Formula	Symmetry	Case	Method	Remark	Result
cubic Ga12PtY4	Im-3m, No. 229	-	PBEsol	-	density of states within about 0.4 eV of the Fermi level 0.243 states/eV per atom
MgRh2Ni	I-4m2	-	HSE06	doubtful: the average over energy may be far from the value at the Fermi level itself, and can even change the other way	density of states within about 0.4 eV of the Fermi level 0.584 states/eV per atom
Zr2PtAu3	P4mm	-	optB88-vdW	-	density of states within about 0.4 eV of the Fermi level 0.429 states/eV per atom
tetragonal CuCo3La2As4	P-4m2, No. 115	substitutional Al on the As site (site 2 of 3), 25% Al doping	HSE06	-	density of states within about 0.4 eV of the Fermi level 0.269 states/eV per atom; spin polarisation near the Fermi level -37.62 %; net spin moment of the cell 5.63 μB; largest spin moment on one atom 1.995 μB
hexagonal Al2Pd4YCa	P-6m2, No. 187	substitutional La on the Y site, substitution level 1/4	OFR2	-	density of states within about 0.4 eV of the Fermi level 0.499 states/eV per atom
trigonal NbTaCAs	P-3m1, No. 164	substitutional Sn on the As site, substitution level 1/8	r2SCAN	-	density of states within about 0.4 eV of the Fermi level 0.321 states/eV per atom
trigonal ZrScN	P3m1, No. 156	substitutional C on the N site, substitution level 1/9	rVV10	-	density of states within about 0.4 eV of the Fermi level 0.791 states/eV per atom
Ag5Al3	P-4m2	Ga substituting for Al (next to 8 Ag and 4 Al), 1 in 12	HSE06	-	density of states within about 0.4 eV of the Fermi level 0.221 states/eV per atom
tetragonal PtCo4Fe3	I4/mmm, No. 139	neutral vacant Co site, supercell size: 32 atoms	HSE06	-	density of states within about 0.4 eV of the Fermi level 0.364 states/eV per atom; spin polarisation near the Fermi level -42.94 %; net spin moment of the cell 66.13 μB; largest spin moment on one atom 3.437 μB
orthorhombic Ir3AgLa2Ge4	C222, No. 21	-	PBEsol	-	density of states within about 0.4 eV of the Fermi level 0.598 states/eV per atom
MgLaCuGa	F-43m	-	LDA	-	density of states within about 0.4 eV of the Fermi level 0.417 states/eV per atom
rhombohedral ordered Nb3Mo3PbSi0.5Ge0.5	R3, No. 146	-	HSE06	-	density of states within about 0.4 eV of the Fermi level 0.341 states/eV per atom; energy of mixing from Nb3Mo3PbGe and Nb3Mo3PbSi in the R3 structure -0.664 meV/atom